First-principles data

Within HSE, CuNi2Ru in No. 187 (+0.5% biaxial strain parallel to (11-20)) is found to have a calculated band gap of 0.00 eV.
Ca3SeC3 in No. 187 ((0001) plane strained biaxially by +2%, remaining dimensions unchanged) was studied in DD-RSH-CAM, where its calculated band gap equals 2.39 eV.